DFT results

r²SCAN ΔSCF on r²SCAN+rVV10 geometries predicts that a C atom (bonded to 3 H and O) of intact adsorbed MeOH on clean surface of HfO₂ in the amorphous phase (adsorbate coverage of 0.84 per nm²) (remark: its lab check passed, but had no case like this; one small patch, and a learned potential made the glass; at best metastable, as a reacted form is lower) has a core-level C 1s binding energy (from the vacuum level of the adsorbate-free surface, calibrated to one measured line) of 292.16 eV.